DFT results

Ge₂Sc₂Te₅ [No. 164] | rVV10 | bulk modulus 36 GPa
HgMg2SeTe2 [I-4m2], on the lattice of HgCd2SeTe2 | PET-OMAD-S (machine-learned potential) | bulk modulus 35 GPa